DFT results

Compound  Case  Functional  Remark  Result
CH3CH* → CH3* + CH* on Hf/N-terminated HfN(100)  -  optB88-vdW//rev-vdW-DF2  the same calculation in rev-vdW-DF2 missed its lab check  activation barrier relative to the adsorbed reactant 1.85 eV
dissociation of adsorbed IrCl(CO)3 into adsorbed Ir(CO)3 and Cl on Cl-precovered Ir(111) (6.8 Cl atoms per nm²)  surface cell area 1.03 nm²  optB88-vdW//rev-vdW-DF2  the same calculation in rev-vdW-DF2 missed its lab check on clean surfaces' barriers; the barrier may be too high, as the path starts above the reactants' lowest state; the saddle has no imaginary mode on a rigid slab  activation barrier relative to the adsorbed reactant 0.63 eV; transition-state level on the energy profile, with the gas-phase reactant as zero -1.09 eV; change in transition-state energy from the clean surface, with both energies relative to the gas 2.00 eV
reaction Co(CH3N(CH2)CH2CH2N(CH3)CH3)* → Co* + CH3N(CH2)CH2CH2N(CH3)CH3* on Al/Co-terminated CoAl(110) precovered with 2.2 I per nm²  surface cell area 0.91 nm²  r2SCAN+rVV10//rev-vdW-DF2  the same calculation in rev-vdW-DF2 missed its lab check on clean surfaces' barriers; the energy of spin polarization is rev-vdW-DF2's; the barrier may be too high, as the path starts above the reactants' lowest state; only an estimate, as no saddle converged; the slab's lower magnetic state isn't used  activation barrier relative to the adsorbed reactant 1.81 eV; ETS − E(separately adsorbed products) 1.08 eV
SiCl2CH3(ads) → SiClCH3(ads) + Cl(ads) on tetragonal MoSi2(110) (Mo/Si termination)  -  rev-vdW-DF2  this method missed its lab check  activation barrier relative to the adsorbed reactant 0.10 eV
reaction HI* → H* + I* on Ru(0001) precovered with 3.1 Me-amd per nm²  1.59 nm² cell, Me-amd: N,N'-dimethylacetamidinate  RPBE//rev-vdW-DF2  the saddle is mainly another motion than the bond's breaking; the reactant is unbound in this method, so this means little  activation barrier relative to the adsorbed reactant 1.31 eV
elementary step MoN(PF3)2* → MoN(PF3)* + PF3* on the Mo/N termination of β-Mo2N(001)  -  rev-vdW-DF2  this method missed its lab check; the barrier may be too low, as DFT didn't follow the whole path; an earlier saddle may be higher  activation barrier relative to the adsorbed reactant 0.84 eV
reaction Al(N(CH3)2)2(CH3O)* → Al(N(CH3)2)(CH3O)* + N(CH3)2* on Al-terminated D023-ZrAl3(110)  -  rev-vdW-DF2  this method missed its lab check  activation barrier relative to the adsorbed reactant 0.82 eV; transition-state level on the energy profile, with the gas-phase reactant as zero -2.62 eV
the reaction MoO2Br2* → MoOBr2* + O* on Mo(321) precovered with 5.4 Si per nm²  1.11 nm² cell  RPBE//rev-vdW-DF2  it may split as it lands  activation barrier relative to the adsorbed reactant 0.39 eV
the reaction CH3N(CH2)CH3* → CH3N(CH2)CH2* + H* on Al-terminated Ni2Al3(10-11)  -  r2SCAN+rVV10//rev-vdW-DF2  the same calculation in rev-vdW-DF2 missed its lab check  activation barrier relative to the adsorbed reactant 1.44 eV
splitting of surface-bound Ta(CO)2 into surface-bound Ta(CO) and CO on the nitrogen-terminated (10-11) face of the epsilon phase of TaN  -  rev-vdW-DF2  this method missed its lab check  activation barrier relative to the adsorbed reactant 0.84 eV
the reaction CH3CNC(CH)CH2* → CH2C(CH)N* + CH3C* on Al/Cu-terminated θ-CuAl2(101)  -  r2SCAN+rVV10//rev-vdW-DF2  the same calculation in rev-vdW-DF2 missed its lab check; the surface itself rearranges  activation barrier relative to the adsorbed reactant 0.89 eV
reaction Ti(N(CH3)2)3(Cp)* → Ti(N(CH3)2)2(Cp)* + N(CH3)2* on Si/Ti-terminated C54-TiSi2(131) (axes a < b < c)  -  rev-vdW-DF2  this method missed its lab check; an adsorbate's ring lies on the surface, and has nearly left its metal  activation barrier relative to the adsorbed reactant 0.94 eV
RhCl(CO)2* dissociation into RhCl(CO)* and CO* on Rh(100)  -  r2SCAN+rVV10//rev-vdW-DF2  the same calculation in rev-vdW-DF2 missed its lab check; it probably has a faster way to split  activation barrier relative to the adsorbed reactant 0.04 eV; transition-state level on the energy profile, with the gas-phase reactant as zero -4.52 eV
the reaction CHC(O)O* → CO2* + CH* on Pt(111)  -  r2SCAN+rVV10//rev-vdW-DF2  the same calculation in rev-vdW-DF2 missed its lab check  activation barrier relative to the adsorbed reactant 0.71 eV
reaction SiH2Cl2* → SiH2Cl* + Cl* on Si-terminated Mo3Si(110) precovered with 3.7 N(CH3)2 per nm²  surface cell area 1.35 nm²  rev-vdW-DF2  this method missed its lab check on clean surfaces' barriers; the layer rearranges into a higher form than its reference, and a lower one may exist; the search may have missed a lower arrangement of the layer  activation barrier relative to the adsorbed reactant 0.35 eV; ETS − E(separately adsorbed products) 0.35 eV; transition-state level on the energy profile, with the gas-phase reactant as zero -0.85 eV; change in transition-state energy from the clean surface, with both energies relative to the gas 0.40 eV
reaction Ti(N(CH3)2)2Cl2* → Ti(CH3NCH2)(N(CH3)2)Cl2* + H* on Al-terminated γ-TiAl(110) precovered with 6.6 H per nm²  surface cell area 1.37 nm²  rev-vdW-DF2  this method missed its lab check on clean surfaces' barriers; the layer rearranges into a lower form than its reference; the layer has a lower arrangement that the search missed; counts from the reactant's rearranged layer; the top may be too high, as its layer is in a higher form than the reactant's  activation barrier relative to the adsorbed reactant 1.73 eV